Calculated properties

Task: estimate the DD-r²SCAN result for the point defect P_{Si} in sinoite (disilicon dinitride oxide) (M_tot = 0 μ_B at q = +1, M_tot = 1 μ_B at q = 0) (remark: one charge is never the lowest (negative U); such values missed their lab check).
Answer: reorganization energy in charge state +1, from the optimized geometry of charge state 0 2.94 eV, mean number of phonons emitted (Huang–Rhys factor) on relaxing in charge state +1 from the charge 0 geometry 53, ħω_eff, charge state q = +1, along the +1/0 configuration coordinate 53 meV, ħω_eff, charge state q = 0, along the +1/0 configuration coordinate 52 meV and full width at half maximum of the emission band at 0 K for hole capture at charge 0 0.89 eV

Task: estimate the DD-r²SCAN result for the point defect As_{Ga} in zinc blende gallium monophosphide (M_tot = 0 μ_B at q = 0, M_tot = 1 μ_B at q = -1) (remark: such values missed their lab check).
Answer: reorganization energy in charge state 0, from the optimized geometry of charge state -1 0.67 eV, mean number of phonons emitted (Huang–Rhys factor) on relaxing in charge state 0 from the charge -1 geometry 38, ħω_eff, charge state q = 0, along the 0/-1 configuration coordinate 17 meV and ħω_eff, charge state q = -1, along the 0/-1 configuration coordinate 9 meV